LaIrP [I4_1md], -1.5% biaxial strain in the (110) plane by r²SCAN → lattice strain perpendicular to the (110) planes 1.670 %
AgNaHI [P4mm] by SevenNet-l3i5+D3(BJ) (machine-learned potential) → lowest zone-center optical phonon frequency (negative if imaginary) -732.1 cm-1
ordered Ge0.5Si0.5O2 [C2], +1.5% uniaxial strain along [001] by r²SCAN → cell volume per atom 16.7 Å3/atom
TiMoC2 [Pmm2] by r²SCAN → calculated band gap 0.00 eV
Mn6Pt5Co [Pmmm] by GGA-PBE (remark: doubtful) → enthalpy of formation -0.28 eV atom⁻¹
K2RbScCl6 [Fm-3m] by r²SCAN → calculated lowest direct bandgap 4.641 eV
Ba3LaBi2 [Immm] by GGA-PBEsol → bulk modulus K 28 GPa
YCrO4 [I41/a], +1% biaxial strain in the (001) plane by SCAN → calculated band gap 0.00 eV
ordered Si0.25Ge0.75 [P-4m2], +3.6% biaxial strain in the (001) plane by GGA-PBEsol → cell volume per atom 23.1 Å3/atom
ordered MoSe1.5Te0.5 [P3m1] by DFT-LDA → cell volume per atom 20.7 Å3/atom
rammelsbergite (nickel diarsenide), +2.4% biaxial strain in the (001) plane by SCAN → calculated band gap 0.00 eV [measured: unstrained NiAs2 (β, rammelsbergite, marcasite type, Pnnm): band gap 0.05 eV (ceramic, thermal gap, approximate, from data at 400-500 K, resistivity vs temperature)]
Sc2BiAlO6 [R3], -2% uniaxial strain along [0001] by GGA-PBEsol → ΔE vs. the undeformed cell 2.502 meV/atom, σ_uniaxial (tensile > 0) -3.270 GPa